First-principles data

1. 4H-carborundum in No. 186, complex formed by B replacing Si and S replacing C, 4H polytype, charge 0, spin 1/2, on the hexagonal site of C and the hexagonal site of Si, about Cs symmetry, nucleus: Si with 4 C at 1.88 to 1.89 Å, 5.65 Å from the atom with the most spin: hybrid DFT (HSE06) (remark: the cell is far too small for this state; sensitive to the k-mesh; rough, as it's sensitive to the k-mesh; the isotropic part lacks core polarization) principal ²⁹Si hyperfine value (smallest in size) -27.3 MHz, principal ²⁹Si hyperfine value (middle in size) -27.3 MHz, principal ²⁹Si hyperfine value (largest in size) -29.7 MHz
2. diamond cubic Si in Fd-3m, Te on Si's site next to a vacancy of Si, charge 0, spin 1, about C3v symmetry, nucleus: Si with 4 Si at 2.36 to 2.37 Å, 3.97 Å from the atom with the most spin, mean of 6 alike: hybrid DFT (HSE06) (remark: the ground state is unsure; the isotropic part lacks core polarization) principal ²⁹Si hyperfine value (smallest in size) -9.30 MHz, principal ²⁹Si hyperfine value (middle in size) -9.61 MHz, principal ²⁹Si hyperfine value (largest in size) -15.8 MHz